Calculated properties

* Li2HgAl2S5 (C2): HSE06 hybrid DFT theoretical energy gap 3.5 eV
* Li2MgZrO4 (I-4m2): HSE06 hybrid DFT theoretical energy gap 4.7 eV
* TiAl4C4 (P-3m1): HSE06 hybrid DFT theoretical energy gap 0.0 eV
* Cr22VReO72 (Pm): HSE06 hybrid DFT theoretical energy gap 1.4 eV
* La10Bi8O27 (P1): r2SCAN meta-GGA theoretical energy gap 1.6 eV
* Be7HgPo6Te2 (C2): HSE06 hybrid DFT theoretical energy gap 2.1 eV
* LaPd4ThS8 (I-4): r²SCAN+rVV10 theoretical energy gap 0.0 eV
* Ac4C9 (I-43d): HSE06 hybrid DFT theoretical energy gap 0.9 eV
* BaUSiO6 (P42/m): HSE06 hybrid DFT theoretical energy gap 4.0 eV
* Ni2Cu3Zn4Sn (R3m): HSE06 hybrid DFT theoretical energy gap 0.0 eV
* VO[BO2F(OH)] (P212121): r²SCAN+U+rVV10 theoretical energy gap 3.0 eV
* Tl2TiO3 (Pnma): HSE06 hybrid DFT theoretical energy gap 2.6 eV
* Cs2HgSnS4 (C2/m): HSE06 hybrid DFT theoretical energy gap 2.7 eV
* Sn(SO4)F2 (P21/c): HSE06 hybrid DFT theoretical energy gap 4.6 eV
* Be15Sn2Ge15N32 (P1): r²SCANh theoretical energy gap 1.8 eV
* tetracalcium trialuminate (Ca4Al6O13) (I-43m): DD-r²SCANH theoretical energy gap 7.7 eV
* La2Os3Rh (P63/mmc): r2SCAN meta-GGA theoretical energy gap 0.0 eV
* Na3Pr2YO6 (C2/c): HSE06 hybrid DFT (remark: 4f levels left out) theoretical energy gap 5.5 eV
* WTeS (Pnnm): HSE06 hybrid DFT theoretical energy gap 1.1 eV
* Li47TcO23N (Pm): PBE0 theoretical energy gap 3.4 eV
* barium bismuthate (BaBiO3) (P-1): GGA-PBEsol theoretical energy gap 0.2 eV
* Cu3VTe3Se (R3m): r²SCAN+rVV10 theoretical energy gap 0.6 eV
* MgAl3SnN5 (C2221): r2SCAN meta-GGA theoretical energy gap 2.9 eV
* GeAs2O7 (P1): G0W0 with spin-orbit coupling theoretical energy gap 5.5 eV